Simulation summary

compound; symmetry; system; functional; remark; result
GaInO₃ II; -; Al-on-Ga substitution, 7.14% Al-doped; DFT-HSE06; -; "cell length a 3.312 Å; unit-cell parameter c 12.03 Å; average bond length at the dopant site (5 nearest neighbors) 1.874 Å; per-atom volume change ΔV/V_0 -0.418 %"
KO₃Sb; No. 227; Ti-on-Sb substitution, site fraction 1/8; LDA+U; -; "total spin moment m_s of the cell 1 μ_B; max. atomic spin moment m_s 0.123 μ_B"
Ga₅RhU; No. 123; Ta-on-U substitution, site fraction 1/4; DFT (LDA); doubtful; "electronic DOS in a window of about ±0.4 eV centered on the Fermi energy 0.725 states/eV per atom; electron spin polarization in an energy window around E_F 1.71 %; total spin moment m_s of the cell 1.981 μ_B; max. atomic spin moment m_s 1.357 μ_B"
BrClTh; No. 11; atomically thin sheet, N = 2 layers; r²SCAN+D3(BJ); -; vacuum work function 4.77 eV